Computed values

PBE0 run on FeLiO4Ti (C2), neutral native O interstitial, supercell size: 28 atoms finished: calculated maximum gap around the Fermi energy = 4.095 eV, calculated energy separation between the highest filled and lowest empty states = 4.095 eV, total spin magnetic moment of the cell = 0.000 μ_B, largest on-site spin moment = 4.129 μ_B
PBEsol run on CdMgTe2 (P-4m2) finished: hole effective mass (harmonic mean over directions) = 0.279 m_0
PBEsol run on CoPtSi4 (R-3m) finished: density of states within about 0.2 eV of the Fermi energy = 0.184 states/eV per atom
PBEsol run on B4MgTi (P6/mmm) finished: density of states within about 0.4 eV of the Fermi energy = 0.164 states/eV per atom
HSE06@PBE run on Mg3O4Zn(010) (C2/m), 4.5 Å thick layer finished: calculated smallest direct gap = 2.333 eV
r2SCAN+rVV10 run on ZrRuNiSi2 (I-4m2), (100) surface, 7.7 Å film finished: electron work function = 4.61 eV
WC run on AsC2NbTa2 (Pm) finished: volume = 14.3 A^3/atom
PBE run on YNbO4 (P21) finished: electron effective mass m* = 2.02 m_0
r2SCAN run on C2Ge3Si5 (I-4m2) finished: density of states within about 0.2 eV of the Fermi energy = 0.098 states/eV per atom
PBE run on c-boron nitride(110), 6.4 Å thick layer finished: electron affinity (EA) = 4.32 eV; vs observed: BN (cubic, F-43m): electron affinity = -0.3 eV
optB88-vdW run on AcCl3 (P63/m), Sr substituting for Ac, 16.7% Sr finished: calculated maximum gap around the Fermi energy = 5.186 eV, calculated energy separation between the highest filled and lowest empty states = 0.000 eV
LDA run on Al2GaN4Sc (Pm), O dopant on a N site (next to 1 Al, 2 Ga and 1 Sc), doped with 25% O, biaxially strained by +1.6% in the (001) plane ({10-10} in parent hexagonal indices) (remark: doubtful) finished: total spin magnetic moment of the cell = 0.000 μ_B, largest on-site spin moment = 0.000 μ_B
PBEsol run on BiSb3Se2Te4, Pb substituting for Sb (site 1 of 3) in a sheet, 1 in 6 finished: electron work function = 5.14 eV
HSE06 run on C (carbon) (R-3m), two-dimensional crystal, 3-layer finished: electron work function = 4.37 eV; vs observed: C (graphene): work function = 4.5 eV (monolayer, undoped)
HSE06 run on Bi2Te3 (bismuth(III) telluride) (R-3m) finished: calculated smallest direct gap = 0.555 eV; vs observed: smallest direct gap = 0.18 eV
PBEsol run on LaTiGe2 (Cmcm), (001) surface, 10.4 Å film finished: specific surface energy = 1.45 J m⁻²
PBE run on YCu (Pm-3m), (110) surface, 7.3 Å film finished: density of states within about 0.2 eV of the Fermi energy = 0.862 states/eV per atom
PBEsol run on Ge2Si (C2/m), Al dopant on a Si site, 25% Al substitution finished: a = 13.22 Å, cell length b = 3.975 Å, lattice parameter c = 5.657 Å, average nearest-neighbor distance at the 4-coordinate dopant site = 2.464 Å, relative variation of the volume per atom = 2.076 %
PBEsol run on GeSSnTe(11-20) (R3m), 4.1 Å thick layer finished: specific surface energy = 0.24 J m⁻²
PBE+D3(BJ) run on Li (metallic lithium) (Fm-3m) finished: calculated energy gap = 0.00 eV; vs observed: Li (phase not stated): band gap = 0 eV (a metal, no gap)
PBEsol run on CGePb2(11-20) (R3m), 4.0 Å thick layer finished: calculated smallest direct gap = 0.498 eV
PBEsol run on AsGa2N (R3m) finished: volume = 16.7 A^3/atom
PBE run on CaGa2 (P63/mmc), (10-10) surface, 3.9 Å film finished: specific surface energy = 0.92 J m⁻²
r2SCAN run on CNTiZr (R3m) finished: a = 3.169 Å, lattice parameter c = 15.51 Å
HSE06@PBE run on Ge5Si3Sn2 (Cm) finished: calculated maximum gap around the Fermi energy = 0.790 eV, calculated energy separation between the highest filled and lowest empty states = 0.790 eV
r2SCAN run on VMo2NbO8 (Pmmm) (remark: doubtful) finished: volume = 10.9 A^3/atom
PBEsol run on Ge2O8SiSn (P2), neutral O-site vacancy (next to 1 Ge, 1 Si and 1 Sn), supercell size: 24 atoms finished: calculated maximum gap around the Fermi energy = 1.833 eV, calculated energy separation between the highest filled and lowest empty states = 1.833 eV
PET-OMat-S+D3(BJ) (machine-learned potential) run on AsBi4BrSe4 (C2/m) finished: volume = 28.7 A^3/atom
rSCAN run on S2Te2VW (P3m1) finished: density of states within about 0.4 eV of the Fermi energy = 0.246 states/eV per atom, spin polarization near EF = -30.26 %, largest on-site spin moment = 0.926 μ_B
PBE run on β-Sn (I41/amd), (110) surface, 10.5 Å film (remark: doubtful) finished: density of states within about 0.2 eV of the Fermi energy = 0.642 states/eV per atom
GLLB-SC run on wurtzite GaAs (P63mc), (10-10) surface, 7.0 Å film finished: calculated smallest direct gap = 1.850 eV; vs observed: bulk GaAs (zincblende, F-43m): band gap = 1.43 eV
r2SCAN run on MgZnO2 (P4/mmm), neutral Zn vacancy, 32-atom cell (remark: doubtful: the moment doesn't fit the electron count, so bands are partly filled on this k-mesh) finished: total spin magnetic moment of the cell = 1.353 μ_B, largest on-site spin moment = 0.103 μ_B